- aqueous reaction of H2O2 with Ge(GeH3)3-GeH3 (a model cluster for germanium) that oxidizes the Ge–Ge bond, single-step oxidation in 1 M etchant, 3 extra water molecules treated explicitly: ωB97M-V/SMD//B3LYP-D4 (remark: this method missed its lab check; the change with temperature is unreliable; ωB97M-V's barriers for Ge and SiGe are far above those from measured etch rates) log10 of the Eyring rate per bond in s⁻¹ (80 °C, 1 mol/L of etchant) -14.5
- a-Ga2O3, metal with the most spin at an O vacancy (charge +1): r2SCAN meta-GGA (remark: not checked against measurements; a learned potential made the glass; this method's Ga and In couplings were 30 to 70% too small in two measured radicals; the isotropic part lacks core polarization; such forms are almost never the stable ones; some sites may ionize in a larger cell; some sites aren't minima in HSE06) isotropic ⁶⁹Ga hyperfine coupling (mean over 36 sites where that is Ga) 2653 MHz, isotropic ⁶⁹Ga hyperfine coupling (lowest of 36 sites where that is Ga) 987 MHz, isotropic ⁶⁹Ga hyperfine coupling (highest of 36 sites where that is Ga) 5207 MHz, scatter (1σ) of the isotropic ⁶⁹Ga hyperfine coupling (over 36 sites where that is Ga) 1040 MHz, isotropic ⁶⁹Ga hyperfine coupling (mean over the 9 sites where it's bonded to 4 O) 1890 MHz
- bare (-111) surface of monoclinic ZrO2, C atom (bonded to 3 H and N; C-N 1.46 Å) of intact adsorbed Sn(NMe2)4, at a coverage of 0.75/nm²: r2SCAN+rVV10 shortest bond length C-H 1.09 Å, longest bond length C-H 1.11 Å, height above the adsorbate-free surface's top heavy atom 1.3 Å
- LaF3(0001) slab, ligand transfer F* + AlH(CH3)2 → H* + AlF(CH3)2, which hands H to a top La atom (originally bonded to 9 F), 1.33 nm² slab cell: RPBE//r2SCAN+rVV10 (remark: not checked against measurements) adsorption energy before reaction (negative if bound) -0.73 eV
- aqueous oxidation of the Si-C bond in Si(OH)2F-CH2SiH3, a cluster model of SiC or SiCO, by H2O2 with F⁻, microsolvated by 3 additional waters, 1 M etchant with its components preassociated, oxidation via a stepwise route: PBE0-D3(BJ)/SMD//B3LYP-D4 (remark: this method missed its lab check) Gibbs energy barrier at 25 °C (largest rise from the reactants or any minimum reached first) 125.7 kJ/mol, log10 of the Eyring rate per bond in s⁻¹ (25 °C, 1 mol/L of preassociated etchant) -9.2
- In-Ga-O in the amorphous phase (In:Ga at. ratio 1:1), O atom (bonded to 2 In and 1 Ga; 3.02 Å from the defect) at an O vacancy holding two H (charge +2; as one H on metal and a hydroxyl; the missing O was bonded to 2 In and 1 Ga; nearest metals Ga at 1.8 Å, In at 2.3 Å, In at 2.9 Å, In at 3.7 Å and Ga at 3.7 Å): HSE06 on r2SCAN geometries (remark: such values missed their lab check; a learned potential made the glass) quadrupole coupling C_Q of ¹⁷O 4.63 MHz
- ordered Hf0.5Zr0.5O2 [Pc], O_{i} defect, spin magnetic moments of 0 and 1 μB in charge states +2 and +1, respectively, metastable in charge state +2: r2SCAN meta-GGA (remark: one charge is never the lowest (negative U); one charge would lose its carrier to a band; the host itself traps this carrier about as well; this method missed its lab check) transition level above valence band (+2/+1) -0.53 eV, transition level below conduction band (+2/+1) 4.99 eV
- w-AlN, C_{N}-Sc_{Al} associate, lowest-energy configuration for each charge state: HSE06 hybrid DFT (remark: a doubtful electronic state; not checked against measurements) change in formation energy at a hydrostatic volume change of -1.5% (charge +3, Fermi level at the valence band top) 292 meV, change in formation energy at a hydrostatic volume change of +1.5% (charge +3, Fermi level at the valence band top) -295 meV, change in formation energy at -2% biaxial strain in the (001) plane (charge +3, Fermi level at the valence band top) 236 meV, change in formation energy at +2% biaxial strain in the (001) plane (charge +3, Fermi level at the valence band top) -318 meV, change in formation energy at -1% strain under uniaxial stress along [100] in the most favourable orientation (charge +3, Fermi level at the valence band top) -19 meV, change in formation energy at +1% strain under uniaxial stress along [100] in the most favourable orientation (charge +3, Fermi level at the valence band top) -75 meV